- orthorhombic Hf$_2$TaAg in Ama2, no. 40: DFT-r2SCAN (remark: doubtful) mixing energy relative to Ta$_3$Ag and Hf$_3$Ag in the Pm-3n structure -15.02 meV per atom
- monoclinic LaInZnTeSe$_2$ in Pm, no. 6: DFT-HSE06 B$_0$ 19 GPa
- Ru2CuAl3 in Cmmm, (010) surface, 6.2 Å film: DFT (LDA) work function Φ 4.99 eV
- (10-10) trigonal Ru$_2$RhAl$_3$ surface in P-3m1, no. 164, film thickness 18.2 Å: DFT (LDA) work function Φ 4.73 eV
- Cs5AuAs2 in R-3m, Ni substituting for Au, 1 in 4: HSE12 total magnetization of the cell 1 μ_B, maximum spin magnetic moment on a single atom 0.966 μ_B
- CaRuCuSi$_2$, (100) thin film, t ≈ 8 Å, outermost Ca atoms replaced with La: DFT (LDA) (remark: doubtful) density of electronic states g(E) within roughly 0.2 eV on either side of the Fermi level 0.543 states/eV per atom
- tetragonal NbV$_2$Mo in P4/mmm, no. 123, neutral antisite Nb on the Mo sublattice (Nb$_\text{Mo}$), 32-atom supercell: GAM density of electronic states g(E) within roughly 0.4 eV on either side of the Fermi level 1.365 states/eV per atom
- La6CoZn2 in P-62m, neutral Co interstitial, 27-atom cell, from the pure elements: MACE-MPA-0 (machine-learned potential) E$_{form}$ 0.01 eV
- orthorhombic bismuth(III) fluoride, neutral H interstitial defect (H$_\text{i}$), 32-atom supercell: DFT (LDA) (remark: doubtful) total magnetization of the cell 0.000 μ_B, maximum spin magnetic moment on a single atom 0.000 μ_B
- rhombohedral Sr$_2$CuSi in R3m, no. 160: DFT-PBEsol C$_{13}$ 9.21 GPa, C$_{33}$ 45.63 GPa, C$_{44}$ 4.59 GPa, ν (Hill average) 0.294
- monoclinic La$_8$Sb$_2$Te$_4$SeS in C2/m, no. 12: DFT-PBEsol transverse elastic wave velocity in the polycrystal 2.188 km s⁻¹, Debye temperature derived from elastic moduli 230.8 K
- Y6MnSn2, (10-10) film, about 14 Å thick (on the ordered crystal's own axes), with Pb for the outermost Sn: DFT-HSE06 density of electronic states g(E) within roughly 0.2 eV on either side of the Fermi level 0.433 states/eV per atom, spin polarization near E$_F$ 39.80 %, maximum spin magnetic moment on a single atom 4.038 μ_B
- Ge (germanium), substitutional Be impurity (Be$_\text{Ge}$), sublattice concentration 1/32: DFT-HSE06 theoretical widest band gap in the vicinity of the Fermi level 0.600 eV, theoretical highest occupied to lowest unoccupied eigenvalue gap 0.000 eV
- SrSi2-type barium silicide, Ba-site Cs (Cs$_\text{Ba}$), sublattice concentration 1/16: optB88-vdW (remark: doubtful: it includes the strain energy of another functional's geometry) energy of substitution 1.91 eV
- BaMoF$_6$, (11-20) thin film, ~11 Å thick, indexed on the ordered crystal's axes, outermost F replaced by Br: DFT-PBEsol (remark: doubtful) magnetization M 0.25 Bohr magnetons per atom
- (010) orthorhombic Tl$_2$PdClBr$_3$ surface in Amm2, no. 38, film thickness 15.2 Å: DFT-r2SCAN electron affinity (EA) 4.10 eV